First-principles data

We ran r²SCAN on the (201) surface of Ca5Al2Bi6 (Pbam, No. 55) and found that its surface energy is 0.5 J/m2.

When MnP-type NiSi is calculated with r²SCAN, the density is 6.06 g/cm³, the energy above competing phases is -28 meV/atom, the cohesive energy is 5.14 eV/atom and the states at Fermi level is 0.25 per eV per atom. When it is measured, the density is 5.86 g/cm³ (B31 (MnP type)).

When B2 IrAl is calculated with r2SCAN+DMFT at 600 K with a fixed double counting, paramagnetic, the paramagnet's gap by DMFT is 0.0 eV, the mass enhancement by DMFT is 1.10, the electronic heat capacity coefficient γ by DMFT, per formula unit is 0.8 mJ/(mol K²), the instantaneous local moment by DMFT is 1.183 μB and the lasting local moment by DMFT is 0.00 μB.

We ran r²SCAN on the (210) surface of FeAl (P4/mmm) and found that its surface energy is 2.1 J/m2.

When ScMn2 (Cmcm, No. 63) is calculated with r²SCAN, the shear modulus is 60 GPa and the Young's modulus is 138 GPa.

We ran r2SCAN+U on Ca2FeAlO5 (Ima2, No. 46) and found that its density is 3.73 g/cm³ and its energy above competing phases is -1 meV/atom. When Ca2FeAlO5 (Ima2) is measured, the density is 3.77 g/cm³ (celite, 298 K).

When Ac2PuO6 (Pnnm, No. 58) is calculated with r²SCAN, the density is 7.31 g/cm³, the energy above competing phases is 57 meV/atom and the cohesive energy is 6.30 eV/atom.

When the (112) surface of Ti6MnRu5 (Immm, No. 71) (no spin) is calculated with r²SCAN, the work function is 3.9 eV.

When Ti6Co7Al17 (Fm-3m) is calculated with r²SCAN, the shear modulus is 108 GPa and the Young's modulus is 263 GPa.

When Ba(C6H4O2N)(NO3) (P-1, No. 2) is calculated with the RPA on formation and cohesion (on r2SCAN's orbitals), the cohesive energy by the RPA is 4.82 eV per atom and the formation energy by the RPA is -0.62 eV per atom.

We ran r²SCAN on Hf2Ta2C3 (R-3m, No. 166) and found that its net moment is 0.0 μB/atom.

When AgInI4 (I-4, No. 82) is calculated with r2SCAN+rVV10, the energy of formation is -0.5 eV/atom.